DFT results

Formula  Symmetry  System  measured  Method  Remark  Result
GeO2 (germanium(IV) oxide)  Ima2, No. 46  -  GeO2 (hexagonal, P3121): formation enthalpy -132.2 kcal/mol (298 K)  PBE+D3(BJ)  -  formation energy -1.5 eV/atom
Na2CO3  P63/mmc  +3% biaxial strain in the (0001) plane  -  PBE  -  out-of-plane strain normal to (0001) -2.919 %
Ag2NiP2O7  C2/c, No. 15  -  -  PBE+U  -  formation energy -1.9 eV/atom
ZrWO5  Pm, No. 6  -  -  PBEsol  doubtful  effective mass of electrons 0.64 m0